DFT results

According to PBE, CaCN2(11-20) surface (R-3m, #166) (7.4 Å thick film) has an ionization energy of 4.7 eV.